Simulation summary

The reaction Si-Si + H2O → Si-OH + H-Si of one molecule with one Si-Si bond in amorphous Si:H at 10 at.% H concentration (cell composition H12Si108) (at one 2.34 Å bond picked as typical, with the attacked Si bonded to 4 Si, and the leaving Si to 4 Si at angles of 106°, 106° and 109° to the bond, with the molecule beside it, before it reacts) was studied in r2SCAN+rVV10 (remark: a learned potential made the glass), where its QTAIM charge of the attacked Si center equals 0.02 e, its Bader charge on the leaving Si atom equals 0.00 e, its net atomic charge of the molecule's O from Bader analysis equals -1.32 e and its Bader effective charge of the H atom that undergoes transfer equals 0.57 e.